Calculated properties

r2SCAN+U predicts that ZnV2O6 (C2221) has a D_calc of 2.01 g/cm3 and a decomposition energy (negative if stable) of 24 meV/atom. In experiments on ZnV2O6 (C2), the density is 4350 kg/m³, or 4.35 g/cm³. r2SCAN predicts that Ti₂VRu₂PdSb₃ (Imm2) (non-spin-polarized) has a D_calc of 8.01 g/cm3 and a cohesive energy Ec of 4.83 eV atom⁻¹. r2SCAN gives Mn2Pd2Al (I4/mmm) a D_calc of 8.01 g/cm3, a decomposition energy (negative if stable) of 8 meV/atom, a cohesive energy Ec of 4.23 eV atom⁻¹ and a total density of states (TDOS) at EF of 0.35 per eV per atom. r2SCAN+U+rVV10 gives MnTcBr₆ (P3̄1m) a D_calc of 4.50 g/cm3. r2SCAN+U predicts that NaLaVO₄ (P4/nmm) has a D_calc of 4.86 g/cm3 and a decomposition energy (negative if stable) of 109 meV/atom. r2SCAN+rVV10 gives BaPt(CN)₄ (C2/m) a D_calc of 3.09 g/cm3, a decomposition energy (negative if stable) of 199 meV/atom and a cohesive energy Ec of 6.04 eV atom⁻¹. PBE predicts that Ni₃Al₃Si₄ (Im3̄m) has a D_calc of 4.48 g/cm3, a cohesive energy Ec of 4.65 eV atom⁻¹ and a total density of states (TDOS) at EF of 0.22 per eV per atom. r2SCAN gives NaErS₂ (R3̄m) a D_calc of 4.80 g/cm3 and a decomposition energy (negative if stable) of -171 meV/atom. r2SCAN+U predicts that LiNiFeO₃ (Pm) has a D_calc of 5.21 g/cm3. r2SCAN gives Ba₅Sb₃ (P6₃/mcm) a D_calc of 5.03 g/cm3, a decomposition energy (negative if stable) of -34 meV/atom and a cohesive energy Ec of 3.47 eV atom⁻¹. When Ba5Sb3 (P63/mcm) is measured, the density is 5.25 g/cm³ (Mn5Si3 type, X-ray diffraction). r2SCAN+U predicts that Ti₅O₉ (P4/m) has a D_calc of 3.74 g/cm3 and a decomposition energy (negative if stable) of 106 meV/atom. As measured, Ti5O9 (triclinic, P-1) has a density of 4.31 g/cm³ (X-ray density). r2SCAN predicts that dirhodium trioxide (Rh₂O₃) (Fddd) has a D_calc of 7.20 g/cm3, a decomposition energy (negative if stable) of 167 meV/atom and a cohesive energy Ec of 4.61 eV atom⁻¹. Measurements on Rh2O3 (rhombohedral, R-3c) find a density of 8.2 g/cm³. r2SCAN predicts that YPtBi (F-43m) has a D_calc of 10.87 g/cm3, a decomposition energy (negative if stable) of -183 meV/atom, a cohesive energy Ec of 5.20 eV atom⁻¹ and a total density of states (TDOS) at EF of 0.012 per eV per atom. r2SCAN predicts that Cs₃RhF₆ (Fm3̄m) has a D_calc of 4.77 g/cm3, a decomposition energy (negative if stable) of 5 meV/atom and a cohesive energy Ec of 3.88 eV atom⁻¹. r2SCAN+rVV10 predicts that rubidium metaarsenite (RbAsO₂) (Pbcm) has a D_calc of 4.20 g/cm3, a decomposition energy (negative if stable) of -37 meV/atom and a cohesive energy Ec of 4.08 eV atom⁻¹. r2SCAN predicts that lithium aluminium oxide (LiAlO₂) (C2/m) has a D_calc of 3.55 g/cm3 and a cohesive energy Ec of 5.61 eV atom⁻¹. As measured, LiAlO2 (phase not stated) has a density of 2.55 g/cm³. r2SCAN+rVV10 gives lithium hexafluoroplatinate(IV) (Li₂PtF₆) (P4₂/mnm) a D_calc of 5.62 g/cm3, a decomposition energy (negative if stable) of -112 meV/atom and a cohesive energy Ec of 4.00 eV atom⁻¹. In experiments on Li2PtF6 (Na2SnF6 type, P21/c), the density is 5.41 g/cm³ (X-ray). r2SCAN+U predicts that cotunnite-type titanium(IV) oxide (non-spin-polarized) has a D_calc of 5.04 g/cm3. Measurements on TiO2 (rutile, P42/mnm) find a density of 4.25 g/cm³ (from X-ray cell). r2SCAN gives Co₃BeP₂ (P2₁) (non-spin-polarized) a D_calc of 6.93 g/cm3, a cohesive energy Ec of 4.46 eV atom⁻¹ and a total density of states (TDOS) at EF of 0.186 per eV per atom. r2SCAN gives ζ-V₄C₃ a D_calc of 5.85 g/cm3, a cohesive energy Ec of 6.51 eV atom⁻¹ and a total density of states (TDOS) at EF of 0.422 per eV per atom. PBE gives tellurium (Te) (I4₁/acd) a D_calc of 6.25 g/cm3, a decomposition energy (negative if stable) of 84 meV/atom, a cohesive energy Ec of 2.33 eV atom⁻¹ and a total density of states (TDOS) at EF of 0.03 per eV per atom. Experiment gives Te (P3121) a cohesive energy of 199 kJ/mol (standard atomisation enthalpy). Experiment gives Te (rhombic) a density of 6.24 g/cm³ (293 K). r2SCAN+rVV10 predicts that RbBiO₃ (Cmcm) has a D_calc of 7.13 g/cm3, a decomposition energy (negative if stable) of 23 meV/atom and a cohesive energy Ec of 3.68 eV atom⁻¹. r2SCAN+rVV10 predicts that cubic antiperovskite Ca₃SnN has a D_calc of 3.64 g/cm3, a cohesive energy Ec of 3.97 eV atom⁻¹ and a total density of states (TDOS) at EF of 0.60 per eV per atom. PBE gives Na₃Mn₄O₈ (C2/m) a D_calc of 4.14 g/cm3, a decomposition energy (negative if stable) of 52 meV/atom and a cohesive energy Ec of 4.60 eV atom⁻¹. PBE predicts that rhombohedral GaMo₄Se₈ has a D_calc of 6.62 g/cm3, a decomposition energy (negative if stable) of 57 meV/atom and a cohesive energy Ec of 4.35 eV atom⁻¹. r2SCAN+rVV10 predicts that arsenic(V) fluoride (AsF₅) (P6₃/mmc) has a D_calc of 3.43 g/cm3, a decomposition energy (negative if stable) of -224 meV/atom and a cohesive energy Ec of 3.50 eV atom⁻¹. r2SCAN predicts that CsRbB₁₁C (P4mm) has a D_calc of 3.75 g/cm3, a decomposition energy (negative if stable) of 65 meV/atom, a cohesive energy Ec of 5.50 eV atom⁻¹ and a total density of states (TDOS) at EF of 0.16 per eV per atom. r2SCAN+U predicts that LiFeSiO₄ (Pc) has a D_calc of 3.10 g/cm3 and a decomposition energy (negative if stable) of 81 meV/atom. r2SCAN+U+rVV10 gives KLiMn₂O₄ (Immm) a D_calc of 3.98 g/cm3 and a decomposition energy (negative if stable) of 110 meV/atom. r2SCAN+rVV10 gives NaSbBr₆ (R3) a D_calc of 4.11 g/cm3, a decomposition energy (negative if stable) of -18 meV/atom and a cohesive energy Ec of 2.40 eV atom⁻¹. r2SCAN+U gives NaMn₂FeO₄ (I4̄) a D_calc of 3.97 g/cm3 and a decomposition energy (negative if stable) of 30 meV/atom. LDA gives Li2Ni7Si3 (I4/mmm) a D_calc of 7.06 g/cm3 and a total density of states (TDOS) at EF of 0.44 per eV per atom.